Simulation summary

a freestanding polar orthorhombic (Pmn2_1) HfO2 (110) slab with 5 cation layers (top and bottom surfaces each with 2 O swapped for as many NH per 47 Å², Miller indices of the 3.4 × 5.1 × 3.8 Å cell) was studied in r2SCAN+rVV10 (remark: not checked against measurements), where its average cation Bader charge in cation layer 1 from the surface (averaged over both surfaces) equals 2.58 e, its average cation Bader charge in cation layer 2 from the surface (averaged over both surfaces) equals 2.65 e and its average cation Bader charge in cation layer 3 from the surface (averaged over both surfaces) equals 2.66 e.
Within r2SCAN+rVV10, a free-standing (001) film of 6 cation layers cut from polar orthorhombic (Pca21) ZrO2 (polar axis c, with 1 × (OH⁻ added on the positive face and H⁺ added on the negative face) per 27 Å² cell) (remark: not checked against measurements) is found to have an average net cation charge from Bader analysis in cation layer 1, counted from the face with positive bound charge of 2.64 e, an average net cation charge from Bader analysis in cation layer 2, counted from the face with positive bound charge of 2.68 e, an average net cation charge from Bader analysis in cation layer 3, counted from the face with positive bound charge of 2.68 e, an average net cation charge from Bader analysis in cation layer 4, counted from the face with positive bound charge of 2.68 e, an average net cation charge from Bader analysis in cation layer 5, counted from the face with positive bound charge of 2.68 e and an average net cation charge from Bader analysis in cation layer 6, counted from the face with positive bound charge of 2.63 e.
Within r2SCAN+rVV10, a free-standing (112) film of 8 cation layers cut from tetragonal (P42/nmc) Hf0.5Zr0.5O2 (indexed on a 3.6 × 3.6 × 5.2 Å cell, Hf and Zr in alternate planes, with 1 × (O replaced by 2 Cl) on each face per 37 Å² cell) (remark: not checked against measurements; the film left that phase as it relaxed, and what it became depends on the search) is found to have an average cation Bader charge in cation layer 1 from the surface (averaged over both surfaces) of 2.60 e, an average cation Bader charge in cation layer 2 from the surface (averaged over both surfaces) of 2.65 e, an average cation Bader charge in cation layer 3 from the surface (averaged over both surfaces) of 2.67 e and an average cation Bader charge in cation layer 4 from the surface (averaged over both surfaces) of 2.67 e.